{"formula": "monoclinic HfO2", "case": "interstitial Mo (Mo_i), charge +1, spin 1/2, about C1 symmetry, nucleus: Hf with 7 O at 2.10 to 2.26 Å, 2.85 Å from the atom with the most spin", "xc": "HSE06", "remark": "hardly checked against measurements for such a metal; the isotropic part lacks core polarization", "A_iso(¹⁷⁷Hf) [MHz]": -4.70, "dipolar ¹⁷⁷Hf hyperfine coupling constant T (A∥ = a_iso + 2T) [MHz]": 0.25}